Calculated properties

With r2SCAN meta-GGA, we obtain for P_{Al} in wurtzite AlN (net spin moment: 0 μB for charge +2, 1 μB for charge +1) (remark: one charge is never the lowest (negative U); from an extrapolated curve; such barriers missed their lab check, and real ones can be far lower) a classical electron capture barrier at charge +2 from the configuration coordinate diagram of 0.09 eV, an Eb (Marcus), electron capture, q = +2 of 0.11 eV and a Marcus barrier for hole capture in charge state +1 of 0.76 eV.

With DD-r2SCAN, we obtain for the (C_{O}–V_{O}) defect complex in monoclinic HfO2 [P21/c] (first O site 4-coordinate by Hf, mean 2.20 Å, second O site 3-coordinate by Hf, mean 2.08 Å, spin-only moments 1 μB (charge -1) and 0 μB (charge -2), charge -2 in a higher-lying local minimum) (remark: such barriers missed their lab check, and real ones can be far lower) a classical electron capture barrier at charge -1 from the configuration coordinate diagram of 0.01 eV and an Eb (Marcus), electron capture, q = -1 of 0.00 eV.